Crystal; Case; Method; Remark; Result
amorphous gallium zinc oxide with an atomic Ga:Zn ratio of 2:1; Ga atom (bonded to 4 O at 1.82 to 1.90 Å), defect-free, quenched sample 8; r2SCAN with semicore states; "such values missed their lab check; a learned potential made the glass"; quadrupole coupling C_Q of ⁷¹Ga 15.9 MHz
amorphous In-Ga oxide (In:Ga = 1:5); "Ga atom (bonded to 4 O; 3.91 Å from the defect) at an O vacancy (charge 0; the missing O was bonded to 3 Ga; nearest metals Ga at 1.9 Å, Ga at 2.2 Å, Ga at 2.4 Å, Ga at 2.6 Å and Ga at 3.9 Å)"; HSE06 on r2SCAN geometries; "such values missed their lab check; a learned potential made the glass"; quadrupole coupling C_Q of ⁷¹Ga 23.6 MHz
amorphous gallium zinc oxide with an atomic Ga:Zn ratio of 5:1; "Ga atom (bonded to 4 O; 3.26 Å from the defect) at an O vacancy (charge +2; the missing O was bonded to 3 Ga; nearest metals Ga at 2.2 Å, Ga at 2.3 Å, Ga at 2.4 Å, Ga at 2.9 Å and Ga at 3.3 Å)"; r²SCAN; "such values missed their lab check; a learned potential made the glass"; "quadrupole coupling C_Q of ⁷¹Ga -20.9 MHz; field-gradient asymmetry η 0.78"